Calculated properties

C1 S4 Sc5 in I4/m by r²SCAN => electrons per atom (filled shells, Sc 3d) 1.9, electrons per atom (filled shells, C 2p) 3.5, band centre from the Fermi level (filled shells, C 2p) -2.80 eV, electrons per atom (filled shells, S 3p) 4.8, band centre from the Fermi level (filled shells, S 3p) -5.40 eV
La2FeSi2 in C2/m by r²SCAN => bulk modulus 63 GPa
As1 C3 Zr4 in P63/mmc by r²SCAN => reflectance (450 nm) 42 %, reflectance (550 nm) 41 %, reflectance (633 nm) 39 %, reflectance (650 nm) 39 %
chromium manganese tin nitride (CrMn6SnN2) in P4/mmm by r²SCAN => site moments (Cr) -2.45 μB